free-standing (001) slab of polar orthorhombic (Pca21) HfO₂ with 6 cation layers, polar axis c, bare, faces named by its polarization as cut | r2SCAN+rVV10 (remark: not checked against measurements; the film left that phase as it relaxed, and what it became depends on the search) | spacing between cation layers 1 and 2 (counted from the polarization's positive face) 2.634 Å | spacing between cation layers 2 and 3 (counted from the polarization's positive face) 2.622 Å | spacing between cation layers 3 and 4 (counted from the polarization's positive face) 2.615 Å | spacing between cation layers 4 and 5 (counted from the polarization's positive face) 2.622 Å | spacing between cation layers 5 and 6 (counted from the polarization's positive face) 2.634 Å
SiMe3Cl adsorbed on bare AlN(10-10), coverage 1.08 per nm², intact | r2SCAN+rVV10 (remark: at best metastable, as a reacted form is lower in r2SCAN+rVV10) | shortest bond from adsorbate Cl to surface Al 2.42 Å | largest change in Si-Cl bond length on adsorption 0.087 Å | largest change in Si-C bond length on adsorption -0.013 Å
α-PbO₂-type TiO₂ with 2 Ga and 1 Mo both substituting for Ti per 8 formula units, lowest arrangement found, stress-free | r2SCAN+rVV10 (remark: this method missed its lab check; these methods wrongly put other TiO2 phases below rutile; the α-PbO2-type cell's phonons weren't tested) | energy relative to the rutile phase -42.7 meV per formula unit
gas-phase protolysis Pt(MeCp)(CH3)3 + HN(CH3)2 → Pt(N(CH3)2)(MeCp)(CH3)2 + CH4 | ωB97M-V//ωB97X-D3(BJ) | Eckart tunneling factor at the highest transition state (100 °C) 6.5 | Eckart tunneling factor at the highest transition state (200 °C) 2.7 | Eckart tunneling factor at the highest transition state (300 °C) 1.9 | Eckart tunneling factor at the highest transition state (400 °C) 1.6
silicon (100) surface (2×1) whose dimers each carry one hydrogen atom and one OH group, with all the groups on the same side of the row, C atom (in C2H4; bonded to 2 H and C, and to Si of the surface; one of 2 alike) of reacted C2H4 (inserted into a surface Si-Si bond), coverage 0.85 per nm² | r2SCAN on r2SCAN+rVV10 geometries (remark: other products may be lower) | Bader charge of C (ground state) -0.62 e | Bader charge of C (with the core hole, counting its charge) -1.34 e | adsorbate's gain of Bader electrons with the core hole (which overstates the charge transfer) 0.37 | range of the initial-state C 1s shifts over the like atoms (highest less lowest) 0.09 eV
AlCl3F adsorbed on Al-terminated Al3Ti(110) | r2SCAN+rVV10//rev-vdW-DF2 (remark: the same calculation in rev-vdW-DF2 missed its lab check; some starts fell apart, so it may be short-lived) | formation energy (against Al(s), HCl(g), HF(g) and H2(g)) -6.84 eV
wurtzite gallium nitride, arsenic dopant on a nitrogen site, net spin 1 μB at charge +1 and 0 μB at charge 0 | DD-r2SCAN (remark: such values missed their lab check) | emission width at 0 K (electron capture at charge +1) 0.40 eV
hcp ruthenium, diffusion of the Mn_{Ru}-V_{Ru} complex, path: the lowest for long-range travel | DFT-PBEsol (remark: a rival form or path lies close; this method missed its lab check) | lowest principal value of the saddle's elastic dipole less the ground state's orientation average (positive if it expands the crystal) -1.9 eV | middle principal value of the saddle's elastic dipole less the ground state's orientation average (positive if it expands the crystal) 0.3 eV | highest principal value of the saddle's elastic dipole less the ground state's orientation average (positive if it expands the crystal) 9.6 eV
coherently strained Fe on W(110) | rev-vdW-DF2 (remark: the same calculation in r2SCAN+rVV10 missed its lab check on wetting) | energy per atom to add monolayer 1 from the unstrained bulk metal (negative if it wets) -0.11 eV | energy per atom to add monolayer 2 from the unstrained bulk metal 0.07 eV | energy per atom to add monolayer 3 from the unstrained bulk metal 0.26 eV | change in surface energy from the first monolayer, against the bulk metal -0.24 J/m² | binding energy per atom of the first monolayer against free atoms (positive if bound) 5.14 eV | energy per atom to bury the first monolayer under the substrate's top layer 0.54 eV
a-Si₃N₄ with 4.3 NH₂/nm² and 4.3 NH/nm², reaction N-H* + benzaldehyde → N-(benzaldehyde·H)*, 1.16 nm² cell, gas at 10 Pa | transition-state theory on rev-vdW-DF2//r2SCAN+rVV10 (remark: this method missed its lab check on sticking probabilities; its edge-sharing tetrahedra may be unusually reactive; one patch of a glass that a learned potential made; the slab has a lower form) | Arrhenius activation energy of the reaction from the adsorbed state (250 °C) 0.91 eV | log10 of the rate constant of the reaction from the adsorbed state in s⁻¹ (250 °C) 1.1 | log10 of the reverse rate constant in s⁻¹ (250 °C) 1.9 | log10 of the forward rate per site in s⁻¹, ignoring the reverse reaction (250 °C) -5.8
Si_Sc at the Σ11 (113)[11̄0] symmetric tilt boundary in L1_2-ordered Al₃Sc, one solute atom per 1.11 nm² | DFT-PBEsol (remark: not checked against measurements) | segregation energy from a substitutional site in bulk Al3Sc (negative if bound) (most stable site) -1.17 eV
gas-phase dissociative ionization e⁻ + HfCp2F2 → HfCpF2⁺ + Cp + 2 e⁻ | B2GP-PLYP-D3(BJ)//ωB97X-D3(BJ) (remark: not checked against measurements) | thermochemical threshold energy at 0 K 10.87 eV